First-principles data

According to r²SCAN, SrCaAl (space group Pnma) has a DOS at EF of 0.73 per eV per atom.
At the r²SCAN level, tetragonal barium platinum tin silicide BaPtSnSi₂ (space group I4mm) shows a bare plasma frequency ωpl of 4.76 eV, an rms Fermi velocity ⟨v_F²⟩^(1/2) of 7.49 ×10⁵ m/s, a product of resistivity and mean free path of 17.0 ×10⁻¹⁶ Ω m², a min. plasma freq. of 3.70 eV, a max. plasma freq. of 5.21 eV and a resistivity scaling figure of merit ρλ for the best axis of 14.5 ×10⁻¹⁶ Ω m².
At the r²SCAN level, orthorhombic Mn₂PdPt₃ intermetallic (space group Pmc2₁) shows a 3d orbital population per Mn atom (occupied states) of 5.4, an occupied Mn 3d band center relative to the Fermi level of -3.18 eV, a 4d orbital population per Pd atom (occupied states) of 9.4, an occupied Pd 4d band center relative to the Fermi level of -3.01 eV, a 5d orbital population per Pt atom (occupied states) of 9.1 and an occupied Pt 5d band center relative to the Fermi level of -3.37 eV.
According to r2SCAN + SOC, monoclinic KH₄C₂PO₆ (space group P2₁) has a valence-band spin splitting of 0.00 meV and a spin splitting ΔCB of 0.00 meV.
At the r2SCAN+rVV10 shifted to the HSE06 gap level, triclinic C₂₄H₂₄N₂O₈ (space group P1̄) shows a RI (long-wavelength limit) of 1.80, an ε∞ of 3.25, an optical constant n at 589 nm of 1.88, a long-wavelength Δn of 0.502, a 589 nm birefringence of 0.624 and an Abbe coefficient of 12.
At the r²SCAN level, orthorhombic molybdenum nickel boride MoNiB₂ (space group Pnma) shows a single-crystal elastic constant C11 of 539 GPa, a single-crystal elastic constant C12 of 217 GPa, a single-crystal elastic constant C13 of 155 GPa, a single-crystal elastic constant C22 of 529 GPa, a single-crystal elastic constant C23 of 206 GPa and a single-crystal elastic constant C33 of 344 GPa.
At the r²SCAN level, hexagonal sodium cobalt selenide Na₆CoSe₄ (space group P6₃mc) shows a me* of 7.10 mₑ.
At the r²SCAN level, orthorhombic Ni₃Cu₂Ga intermetallic (space group Cmmm) shows a single-crystal elastic constant C11 of 258 GPa, a single-crystal elastic constant C12 of 134 GPa, a single-crystal elastic constant C13 of 176 GPa, a single-crystal elastic constant C22 of 257 GPa, a single-crystal elastic constant C23 of 184 GPa and a single-crystal elastic constant C33 of 213 GPa.
According to r²SCAN, monoclinic La₆IrPd₃ intermetallic (space group P2₁/c) has a density of states at the Fermi energy including spin-orbit interaction of 0.84 per eV per atom.
At the r2SCAN+rVV10 level, monoclinic thallium yttrium bismuth selenide Tl₃Y₂BiSe₆ (space group C2/m) shows a 6s orbital population per Tl atom (occupied states) of 1.9, an occupied Tl 6s band centre relative to the VBM of -4.90 eV, a 6p orbital population per Tl atom (occupied states) of 0.9, a 4d orbital population per Y atom (occupied states) of 1.8, a 6s orbital population per Bi atom (occupied states) of 2.0 and an occupied Bi 6s band centre relative to the VBM of -10.70 eV.
According to r²SCAN, tetragonal Pd₁₄GaAl intermetallic (space group P4/mmm) has a 3p orbital population per Al atom (occupied states) of 1.9 and an occupied Al 3p band center relative to the Fermi level of -3.98 eV.
At the r2SCAN+U level, K2NiP2O6 (space group R-3m) shows a largest on-site spin moment (sphere-integrated) of 1.76 Bohr magnetons.
At the r²SCAN level, tetragonal Sc₂NiRh intermetallic (space group P4/mmm) shows an avg. Bader vol. (Sc) of 10.5 Å3, an avg. Bader vol. (Ni) of 19.8 Å3 and an avg. Bader vol. (Rh) of 23.9 Å3.
At the r²SCAN level, Ba3Au (space group Pnma) shows a distance between the nearest barium and gold atoms of 3.32 Å.
At the r²SCAN level, La3Zn4Al4 (space group Immm) shows a bulk modulus of 69 GPa.
According to r²SCAN, rhombohedral silver iridium fluoride AgIrF₆ (space group R3̄) has an average QTAIM charge of Ag of 1.00 e, an average QTAIM charge of Ir of 2.44 e and an average QTAIM charge of F of -0.57 e.
At the r2SCAN+rVV10 shifted to the HSE06 gap level, triclinic Br₈C₂Pr₅ (space group P1̄) (remark: 4f levels left out) shows a calculated offset of the absorption onset above the band gap of 0.18 eV, a photon energy at which the direct absorption coefficient reaches 10 μm⁻¹ of 1.10 eV and an ideal solar cell efficiency for a 0.5 μm thick absorber with direct absorption only of 20.5 %.
At the r²SCAN level, tetragonal lanthanum titanium silicide LaTiSi (space group P4/nmm) shows a shear modulus of 39.7 GPa, an elastic modulus (E) of 98.4 GPa, a Poisson ratio of 0.24, a ρ of 5.09 g/cm^3, a K of 61.9 GPa and a Ranganathan–Ostoja-Starzewski anisotropy index of 0.42.
At the r2SCAN+rVV10 level, monoclinic strontium lanthanum bismuth sulfide SrLaBi₂S₆ (space group P2₁/c) shows a magnitude of CQ(La) of 30.9 MHz and a highest pure quadrupole resonance frequency of lanthanum of 6.60 MHz.
At the r²SCAN level, monoclinic manganese hafnium nitride MnHf₅N₆ (space group C2/m) shows an average QTAIM charge of Mn of 1.26 e, an average QTAIM charge of Hf of 2.11 e and an average QTAIM charge of N of -1.97 e.
According to r²SCAN, hexagonal francium mercury fluoride FrHg₃F₉ (space group P6/mmm) has a bare Drude plasma energy of 2.81 eV, a minimum principal-axis bare plasma energy ħω_p,min of 2.42 eV, a lowest volume plasmon energy Ep of 2.31 eV, an optical transparency window width ΔE above the plasmon of 2.42 eV, a total solar absorptance of an opaque surface of 52 % and a T_lum (film thickness 10 nm) of 96 %.
According to r²SCAN, HoAl3C3 (space group P63/mmc) has a hole effective mass in the ab plane of 1.0 mₑ and a m*h,∥c of 0.15 mₑ.
According to r²SCAN, orthorhombic lanthanum iridium phosphide LaIr₅P₂ (space group Immm) has an Im ε_inter at ħω = 0.5 eV of 41, an Im ε_inter at ħω = 0.75 eV of 21, an Im ε_inter at ħω = 1 eV of 20, an Im ε_inter at ħω = 1.25 eV of 23, an Im ε_inter at ħω = 1.5 eV of 24 and an Im ε_inter at ħω = 2 eV of 29.
According to r2SCAN shifted to the HSE06 gap, Pb2UO5 (space group C2/c) has an index of refraction for c-polarized light (589 nm) of 2.28, a nb(589 nm) of 2.31 and an index of refraction for 589 nm light polarized perpendicular to the bc-plane of 2.42.